{"compound": "GaAs(110) surface without adsorbates", "system": "reaction Zn (adatom) + Ga (top layer) → Zn (top layer) + Ga (adatom) (an adatom's exchange into the top layer), 1.35 nm² cell", "method": "RPBE//r²SCAN+rVV10", "remark": "not checked against measurements", "ΔE‡ [eV]": 1.09, "reverse barrier [eV]": 0.94}
{"compound": "amorphous HfO2 with 6.7×10¹⁴ OH/cm²", "system": "reaction O-H* + Hf(NEtMe)4 → O-Hf(NEtMe)3* + HNEtMe (Hf(NEtMe)4 = tetrakis(ethylmethylamido)hafnium) at a full inhibitor layer of aniline (bound by aniline + OH* → C6H6N* + H2O; 4.2 per nm²), 1.19 nm² cell", "method": "ωB97M-V//r²SCAN+rVV10", "remark": "not checked against measurements; a surface atom is drawn up, over an unknown barrier; an unconfirmed saddle; crowded by its periodic images; one patch of a glass that a learned potential made", "activation energy from the adsorbed state [eV]": 2.13}
{"compound": "amorphous SiO2 with 4.1 OH per nm²", "system": "etch step (*O)2SiCl2 + HCl(g) → (*O)SiCl3 + *OH (HCl breaking the Si-O back bond; once the site has reacted with 1 HCl), at the Si that starts bonded to O at 1.60, O at 1.61, Cl at 2.03 and Cl at 2.04 Å, whose 1.61 Å bond breaks, 1.45 nm² cell", "method": "rev-vdW-DF2//r²SCAN+rVV10", "remark": "r2SCAN+rVV10 missed its lab check on barriers; one patch of a glass that a learned potential made; one site of one small amorphous model; the surface is metastable, as it has a lower form", "activation barrier relative to the adsorbed reactants [eV]": 1.30, "transition-state energy relative to the separated reactants [eV]": 0.91, "reverse barrier [eV]": 1.09}
{"compound": "hydroxylated monoclinic ZrO2(-111), with 4.5 bridging OH per nm²", "system": "reaction HfCp(OMe)3 → Hf(C5H5)(OMe)2* + OMe* (with one of the surface's OH pulled off it and onto the Hf; HfCp(OMe)3 = (cyclopentadienyl)trimethoxohafnium), 1.33 nm² cell", "method": "r²SCAN+rVV10", "remark": "this method missed its lab check on barriers; includes a rearrangement of the surface", "activation energy from the adsorbed state [eV]": 1.19}
{"compound": "otherwise hydrogen-terminated Si(001) 2x1 surface", "system": "reaction SiH2CH3* + H* → SiH2* + CH4(g) (elimination from an adsorbed fragment; the group's CH3 leaves with the other site's H) at the two atoms of one dimer (Si-SiH2CH3 and Si-H), 2.36 nm² cell", "method": "ωB97M-V//r²SCAN+rVV10 with a CCSD(T) cluster correction", "remark": "not checked against measurements; may be too high, as the path was followed without spin", "ΔE‡ [eV]": 3.10}
{"compound": "bare (100) face of TiN", "system": "reaction Ru(dmbd)(CO)3 → Ru(CO)3* + dmbd* (Ru(dmbd)(CO)3 = tricarbonyl(2,3-dimethylbutadiene)ruthenium) at a full inhibitor layer of acetylacetone (enol) (bound by Hacac → C5H7O2* + ½ H2; 3.4 per nm²), less one molecule per cell,, 1.78 nm² cell", "method": "rev-vdW-DF2//r²SCAN+rVV10", "remark": "not checked against measurements; from a constrained structure, not a true saddle; its electronic state is in doubt", "activation energy from the adsorbed state [eV]": 3.00}
{"compound": "β-Si3N4(0001) slab capped with 6.0 NH2/nm² and 6.0 NH/nm²", "system": "etch step (*N)2(*NH)Si(CF3) + HF(g) → (*N)2SiF(CF3) + *NH2 (HF breaking the Si-N back bond (to *NH)), 1.50 nm² cell", "method": "RPBE//r²SCAN+rVV10", "remark": "r2SCAN+rVV10 missed its lab check on barriers; a higher saddle may lie on the way", "activation barrier relative to the adsorbed reactants [eV]": 2.03, "transition-state energy relative to the separated reactants [eV]": 1.73, "reverse activation barrier measured from an intermediate state [eV]": 0.49}
{"compound": "NiO (100) surface, no adsorbates", "system": "etch step CHF3(g) → CHF2 (near the surface, with no covalent bond to it) + F (on 1 Ni) (CHF3 breaking its C-F bond), 1.38 nm² cell", "method": "RPBE//r²SCAN+rVV10", "remark": "not checked against measurements; its electronic state is in doubt; no Hubbard U", "activation barrier relative to the adsorbed state [eV]": 2.05, "transition-state energy relative to the separated reactants [eV]": 2.33, "reverse barrier [eV]": 0.17, "overall activation energy, taken as the largest climb from any state to a later one [eV]": 2.33}